Calculated properties

Within r²SCAN, HfCo4Al3 (space group P4/mmm) is found to have an a-axis length of 4.135 Å and a cell parameter along the c axis of 5.827 Å. Magnesium at the copper position in hexagonal Sr2CuZn2Sb3 (space group P63/mmc, hexagonal) (1 in 6) was studied in r²SCAN, where its a-axis length equals 4.543 Å, its cell parameter along the c axis equals 24.29 Å, its ⟨d⟩ from the doped site to its 3 NNs equals 2.716 Å and its relative change in mean atomic volume equals 1.254 %. Within r²SCAN, Bi2InSe4I (space group C2/m) is found to have an a-axis length of 13.33 Å, a b of 4.084 Å and a cell parameter along the c axis of 10.05 Å. Within r²SCAN, Li2BaSiTe4 (space group I-42m) is found to have an a-axis length of 7.564 Å and a cell parameter along the c axis of 8.921 Å. monoclinic Mg7In2Ga2 (space group C2/m, monoclinic) was studied in r²SCAN, where its a-axis length equals 6.935 Å, its b equals 8.510 Å and its cell parameter along the c axis equals 8.513 Å. Within r²SCAN, trigonal Ta3W3C2N4 (space group P3m1, trigonal) is found to have an a-axis length of 2.922 Å and a cell parameter along the c axis of 17.14 Å. Au8AgZn5 (space group I-4) was studied in r²SCAN, where its a-axis length equals 7.777 Å and its cell parameter along the c axis equals 7.948 Å. Within r²SCAN, a two-dimensional structure of AsP is found to have an a-axis length of 3.434 Å and a thickness between the outermost atoms of 1.299 Å. orthorhombic Ag4Zn2Al (space group Cmmm, orthorhombic) was studied in PBEsol, where its a-axis length equals 6.786 Å, its b equals 8.388 Å and its cell parameter along the c axis equals 4.066 Å. Bismuth at the zirconium position in monoclinic ZrS3 (space group P21/m, monoclinic) (1 in 8) was studied in rVV10, where its a-axis length equals 5.218 Å, its b equals 3.730 Å, its cell parameter along the c axis equals 9.156 Å, its ⟨d⟩ from the doped site to its 8 NNs equals 2.913 Å and its relative change in mean atomic volume equals 3.357 %. Lithium at the palladium position (next to 11 Ag and 1 Pd) in orthorhombic Pd3Ag13 (space group Amm2, orthorhombic) (1 in 6) was studied in r²SCAN, where its a-axis length equals 8.189 Å, its b equals 7.961 Å, its cell parameter along the c axis equals 8.216 Å, its ⟨d⟩ from the doped site to its 12 NNs equals 2.861 Å and its relative change in mean atomic volume equals -0.070 %. Within r²SCAN, hexagonal Mg2Ga (space group P-62m, hexagonal) is found to have an a-axis length of 5.402 Å, a cell parameter along the c axis of 4.719 Å, a ρ_calc of 3.295 g/cm³, a mean distance to the closest neighbouring atom of 2.955 Å and a minimum interatomic distance of 2.940 Å. Measurements on Mg2Ga (P-62c) find a density of 3.25 g/cm³ (single crystal, X-ray density). Within PBEsol, scandium at the hafnium position in orthorhombic HfCrAl4 (space group Pmma, orthorhombic) (25% Sc) is found to have an a-axis length of 7.635 Å, a b of 3.919 Å, a cell parameter along the c axis of 6.564 Å, a ⟨d⟩ from the doped site to its 13 NNs of 3.076 Å and a relative change in mean atomic volume of 0.692 %. Within r²SCAN, Sr substituting for Rb in RbCuF3 (space group Cmmm) (1 in 6) is found to have an a-axis length of 8.149 Å, a b of 8.149 Å, a cell parameter along the c axis of 4.074 Å, a ⟨d⟩ from the doped site to its 12 NNs of 2.744 Å and a relative change in mean atomic volume of -3.126 %. Within r²SCAN, gold at the cadmium position (site 2 of 3) in monoclinic Cd5HgO6 (space group C2/m, monoclinic) (1 in 15) is found to have an a-axis length of 5.922 Å, a b of 9.972 Å, a cell parameter along the c axis of 5.911 Å, a ⟨d⟩ from the doped site to its 6 NNs of 2.289 Å and a relative change in mean atomic volume of 1.710 %. Within HSE06, Cr substituting for Si in MgSiO3 post-perovskite (space group Cmcm) (16.7% Cr) is found to have an a-axis length of 2.706 Å, a b of 9.112 Å, a cell parameter along the c axis of 6.698 Å, a ⟨d⟩ from the doped site to its 6 NNs of 1.889 Å and a relative change in mean atomic volume of 2.087 %. Within r²SCAN, Ba2ScTaO6 (space group P4/mmm) is found to have an a-axis length of 4.102 Å, a cell parameter along the c axis of 8.327 Å, a ρ_calc of 7.070 g/cm³, a mean distance to the closest neighbouring atom of 2.170 Å and a mean bond length at the Ta site for 6-fold coordination of 2.016 Å. Within r²SCAN, monoclinic LaRh3 (space group C2/m, monoclinic) is found to have an a-axis length of 9.223 Å, a b of 5.312 Å and a cell parameter along the c axis of 9.366 Å. Within PBEsol, hexagonal La3Co3Sb (space group P63/m, hexagonal) is found to have an a-axis length of 9.360 Å, a cell parameter along the c axis of 4.241 Å, a ρ_calc of 7.382 g/cm³, a mean distance to the closest neighbouring atom of 2.633 Å and a minimum interatomic distance of 2.309 Å. Within HSE06, silicon at the nitrogen position (next to 2 Sc and 3 Y) in orthorhombic YSc2N3 (space group Cmcm, orthorhombic) (1 in 18) is found to have an a-axis length of 11.85 Å, a b of 6.460 Å, a cell parameter along the c axis of 4.745 Å, a ⟨d⟩ from the doped site to its 5 NNs of 2.577 Å and a relative change in mean atomic volume of 4.037 %. Lanthanum at the tantalum position in L21 TaCo2Al (1 in 8) was studied in r²SCAN, where its a-axis length equals 5.983 Å, its ⟨d⟩ from the doped site to its 8 NNs equals 2.739 Å and its relative change in mean atomic volume equals 3.179 %. orthorhombic LaGaOS2 (space group Pbcm, orthorhombic) was studied in r²SCAN, where its a-axis length equals 5.790 Å, its b equals 11.51 Å and its cell parameter along the c axis equals 5.574 Å. Within r²SCAN, Bi substituting for Sb in SrRu4Sb12 (space group Im-3) (1 in 24) is found to have an a-axis length of 9.372 Å, a ⟨d⟩ from the doped site to its 4 NNs of 2.859 Å and a relative change in mean atomic volume of 0.522 %. Within r²SCAN, germanium at the arsenic position in orthorhombic In2Al2P3As (space group Fmm2, orthorhombic) (1 in 4) is found to have an a-axis length of 8.028 Å, a b of 8.132 Å, a cell parameter along the c axis of 11.58 Å, a ⟨d⟩ from the doped site to its 4 NNs of 2.530 Å and a relative change in mean atomic volume of 0.250 %. Within r²SCAN, lanthanum at the barium position in rhombohedral BaOsF6 (space group R-3m, rhombohedral) (1 in 4) is found to have an a-axis length of 7.410 Å, a cell parameter along the c axis of 7.172 Å, a ⟨d⟩ from the doped site to its 12 NNs of 2.635 Å and a relative change in mean atomic volume of -3.828 %. Within HSE06, F substituting for O (3-fold site) in Mg2WO5 (space group Cmcm) (1 in 30) is found to have an a-axis length of 3.802 Å, a b of 10.08 Å, a cell parameter along the c axis of 10.02 Å, a ⟨d⟩ from the doped site to its 3 NNs of 2.058 Å and a relative change in mean atomic volume of 0.186 %. Indium at the cadmium position (site 4 of 4) in triclinic Cd2ZnS2Se (space group P1, triclinic) (1 in 8) was studied in r²SCAN, where its a-axis length equals 4.080 Å, its b equals 7.119 Å, its cell parameter along the c axis equals 11.02 Å, its ⟨d⟩ from the doped site to its 4 NNs equals 2.661 Å and its relative change in mean atomic volume equals 1.307 %. Within r²SCAN, Mo substituting for Ta in TiTaW (space group P3m1) (1 in 9) is found to have an a-axis length of 4.526 Å, a cell parameter along the c axis of 2.820 Å, a ⟨d⟩ from the doped site to its 14 NNs of 2.956 Å and a relative change in mean atomic volume of -0.672 %. orthorhombic In3Ga3P4Sb2 (space group Pmm2, orthorhombic) was studied in r²SCAN, where its a-axis length equals 4.160 Å, its b equals 4.162 Å and its cell parameter along the c axis equals 17.80 Å. tetragonal Nb5Ru3 (space group P4/mmm, tetragonal) was studied in r²SCAN, where its a-axis length equals 3.182 Å, its cell parameter along the c axis equals 12.92 Å, its ρ_calc equals 9.746 g/cm³, its mean distance to the closest neighbouring atom equals 2.744 Å and its minimum interatomic distance equals 2.734 Å. Within PBEsol, monoclinic Cd3In2GeO8 (space group Cm, monoclinic) is found to have an a-axis length of 18.10 Å, a b of 3.375 Å and a cell parameter along the c axis of 6.222 Å. Within r²SCAN, tetragonal PtCu3 (space group I4/mmm, tetragonal) is found to have an a-axis length of 3.729 Å and a cell parameter along the c axis of 7.209 Å.